tetragonal Pd2Ti (space group I4/mmm), Nb_Pd, 1 of 18 replaced by r2SCAN -> density of states within about 0.4 eV of the Fermi energy 0.681 states/eV per atom
B2 PdAl (space group Pm-3m), Ga substituting for Pd, 6.25% Ga by MS-B86bl -> density of states within about 0.4 eV of the Fermi energy 0.297 states/eV per atom